LDA run on polar orthorhombic (Pca21) ZrO2 with Ga on 6.25% of the cation sites and F on 3.12% of the anion sites, stress-free, one quasi-random Zr30Ga2O62F2 cell (remark: not checked against measurements) finished: mean optical permittivity = 5.37